DFT results

* cyclo[CH2CH2CH2CH2CH2CH]_ads → cyclo[CH2CH2CH2CH2CHCH]_ads + H_ads at the copper (111) surface: harmonic transition-state theory on r2SCAN+rVV10//rev-vdW-DF2 (remark: the same calculation in rev-vdW-DF2 missed its lab check on barriers) log10 of the forward rate constant in s⁻¹ (200 °C) 6.6, log10 of the forward rate constant in s⁻¹ (300 °C) 7.8, log10 of the forward rate constant in s⁻¹ (400 °C) 8.7, log10 of the backward rate constant in s⁻¹ (300 °C, per site at unit coverages) 4.7
* elementary step Al(CH3)* → Al* + CH3* on the (0001) surface of ruthenium: harmonic transition-state theory on RPBE//rev-vdW-DF2 log10 of the forward rate constant in s⁻¹ (200 °C) -1.0, log10 of the forward rate constant in s⁻¹ (300 °C) 1.2, log10 of the forward rate constant in s⁻¹ (400 °C) 2.7, log10 of the backward rate constant in s⁻¹ (300 °C, per site at unit coverages) 8.6
* the reaction Al(CH3CH(CH2)CH3)2* + TiCl4* → Al(CH3CH(CH2)CH3)2Cl* + TiCl3* on Al-terminated Al3Ti(110): harmonic transition-state theory on r2SCAN+rVV10//rev-vdW-DF2 (remark: the same calculation in rev-vdW-DF2 missed its lab check on barriers; further bonds break past the saddle) log10 of the forward rate constant in s⁻¹ (200 °C, per site at unit coverages) 5.5, log10 of the forward rate constant in s⁻¹ (300 °C, per site at unit coverages) 6.7, log10 of the forward rate constant in s⁻¹ (400 °C, per site at unit coverages) 7.5
* dissociation of SiH2N(C(CH3)(NCH3))(CH3)* into Me-amd* and SiH2* on Ir(111), Me-amd: N,N'-dimethylacetamidinate: harmonic transition-state theory on r2SCAN+rVV10//rev-vdW-DF2 (remark: the same calculation in rev-vdW-DF2 missed its lab check on barriers) log10 of the forward rate constant in s⁻¹ (200 °C) 3.3, log10 of the forward rate constant in s⁻¹ (300 °C) 5.1, log10 of the forward rate constant in s⁻¹ (400 °C) 6.4, log10 of the backward rate constant in s⁻¹ (300 °C, per site at unit coverages) 1.1
* reaction TaH3(cyclo[CCHCHCHCH])(Cp)* → TaH3(Cp)* + cyclo[CCHCHCHCH]* on Si-terminated TaSi2(10-12): harmonic transition-state theory on RPBE//rev-vdW-DF2 (remark: the barrier may be too low, as DFT didn't follow the whole path) log10 of the forward rate constant in s⁻¹ (200 °C) 7.4, log10 of the forward rate constant in s⁻¹ (300 °C) 8.4, log10 of the forward rate constant in s⁻¹ (400 °C) 9.2
* reaction C2H6* → 2 CH3* on Si/Ti-terminated C54-TiSi2(131) (axes a < b < c): harmonic transition-state theory on optB88-vdW//rev-vdW-DF2 (remark: the same calculation in rev-vdW-DF2 missed its lab check on barriers) log10 of the forward rate constant in s⁻¹ (200 °C) -10.1, log10 of the forward rate constant in s⁻¹ (300 °C) -6.2, log10 of the forward rate constant in s⁻¹ (400 °C) -3.5, log10 of the backward rate constant in s⁻¹ (300 °C, per site at unit coverages) -5.0, log10 of the reaction probability per collision from the gas (300 °C) -16.1
* reaction MoO2Br2* + SiH3* → MoO2Br* + SiH3Br* on Si-terminated hexagonal MoSi2(10-11): harmonic transition-state theory on rev-vdW-DF2 (remark: this method missed its lab check on barriers) log10 of the forward rate constant in s⁻¹ (200 °C, per site at unit coverages) -3.2, log10 of the forward rate constant in s⁻¹ (300 °C, per site at unit coverages) -0.3, log10 of the forward rate constant in s⁻¹ (400 °C, per site at unit coverages) 1.6, log10 of the backward rate constant in s⁻¹ (300 °C, per site at unit coverages) 3.9
* the reaction CCO* → CO* + C* on Ni(111): harmonic transition-state theory on r2SCAN+rVV10//rev-vdW-DF2 (remark: the same calculation in rev-vdW-DF2 missed its lab check on barriers) log10 of the forward rate constant in s⁻¹ (200 °C) 2.0, log10 of the forward rate constant in s⁻¹ (300 °C) 3.9, log10 of the forward rate constant in s⁻¹ (400 °C) 5.1, log10 of the backward rate constant in s⁻¹ (300 °C, per site at unit coverages) 3.0
* MoO2I2* dissociation to MoO2I* + I* at the (110) surface of molybdenum: harmonic transition-state theory on RPBE//rev-vdW-DF2 (remark: it probably has a faster way to split) log10 of the forward rate constant in s⁻¹ (200 °C) 9.2, log10 of the forward rate constant in s⁻¹ (300 °C) 9.8, log10 of the forward rate constant in s⁻¹ (400 °C) 10.3, log10 of the reaction probability per collision from the gas (300 °C) 0.0
* the reaction Al(CH3CH(CH2)CH3)2(Cp)* → Al(CH3CH(CH2)CH3)(Cp)* + CH3CH(CH2)CH3* on Al/Sc-terminated Al3Sc(111): harmonic transition-state theory on r2SCAN+rVV10//rev-vdW-DF2 (remark: the same calculation in rev-vdW-DF2 missed its lab check on barriers) log10 of the forward rate constant in s⁻¹ (200 °C) 6.3, log10 of the forward rate constant in s⁻¹ (300 °C) 7.4, log10 of the forward rate constant in s⁻¹ (400 °C) 8.2, log10 of the backward rate constant in s⁻¹ (300 °C, per site at unit coverages) 5.1, log10 of the reaction probability per collision from the gas (300 °C) 0.0
* TiF4* + AlCl3* -> AlCl3F* + TiF3* on γ-TiAl(110) with Al termination: harmonic transition-state theory on r2SCAN+rVV10//rev-vdW-DF2 (remark: the same calculation in rev-vdW-DF2 missed its lab check on barriers; the slab's lower magnetic state isn't used) log10 of the forward rate constant in s⁻¹ (200 °C, per site at unit coverages) 3.0, log10 of the forward rate constant in s⁻¹ (300 °C, per site at unit coverages) 4.7, log10 of the forward rate constant in s⁻¹ (400 °C, per site at unit coverages) 5.9
* SiCl3CH2CHCH2* → CH2CHCH2* + SiCl3* on Ni-terminated δ-Ni2Si(100) (b < a < c): harmonic transition-state theory on rev-vdW-DF2 (remark: this method missed its lab check on barriers) log10 of the forward rate constant in s⁻¹ (200 °C) -1.5, log10 of the forward rate constant in s⁻¹ (300 °C) 1.1, log10 of the forward rate constant in s⁻¹ (400 °C) 3.0, log10 of the backward rate constant in s⁻¹ (300 °C, per site at unit coverages) -6.0, log10 of the reaction probability per collision from the gas (300 °C) -2.9
* cyclo[C(CHCH2)CHCHCHCH]_ad + O_ad → cyclo[C(CHCH)CHCHCHCH]_ad + OH_ad on the (211) surface of Rh: harmonic transition-state theory on r2SCAN+rVV10//rev-vdW-DF2 (remark: the same calculation in rev-vdW-DF2 missed its lab check on barriers; the slab's lower magnetic state isn't used) log10 of the forward rate constant in s⁻¹ (200 °C, per site at unit coverages) 2.4, log10 of the forward rate constant in s⁻¹ (300 °C, per site at unit coverages) 4.2, log10 of the forward rate constant in s⁻¹ (400 °C, per site at unit coverages) 5.4, log10 of the backward rate constant in s⁻¹ (300 °C, per site at unit coverages) 4.4
* elementary step SiH4* + F* → SiH3* + HF* on W(110): harmonic transition-state theory on optB88-vdW//rev-vdW-DF2 (remark: the same calculation in rev-vdW-DF2 missed its lab check on barriers; probably too high; only an estimate, as no saddle converged) log10 of the forward rate constant in s⁻¹ (200 °C, per site at unit coverages) 0.0, log10 of the forward rate constant in s⁻¹ (300 °C, per site at unit coverages) 2.6, log10 of the forward rate constant in s⁻¹ (400 °C, per site at unit coverages) 4.4
* Langmuir–Hinshelwood step H* + Ti(CH3CH(CH3)O)(NH)* → CH3CH(CH3)OH* + Ti(NH)* on TiN(100) (N/Ti-terminated): harmonic transition-state theory on RPBE//rev-vdW-DF2 (remark: the saddle is only one stage's, and another may be higher; DFT didn't follow the whole path) log10 of the forward rate constant in s⁻¹ (200 °C, per site at unit coverages) -7.4, log10 of the forward rate constant in s⁻¹ (300 °C, per site at unit coverages) -3.6, log10 of the forward rate constant in s⁻¹ (400 °C, per site at unit coverages) -1.0, log10 of the backward rate constant in s⁻¹ (300 °C, per site at unit coverages) 11.7
* the reaction SiCl3I* → SiCl3* + I* on Si-terminated tetragonal WSi2(112): harmonic transition-state theory on optB88-vdW//rev-vdW-DF2 (remark: the same calculation in rev-vdW-DF2 missed its lab check on barriers) log10 of the forward rate constant in s⁻¹ (200 °C) 9.1, log10 of the forward rate constant in s⁻¹ (300 °C) 9.7, log10 of the forward rate constant in s⁻¹ (400 °C) 10.1, log10 of the backward rate constant in s⁻¹ (300 °C, per site at unit coverages) -4.9, log10 of the reaction probability per collision from the gas (300 °C) -1.9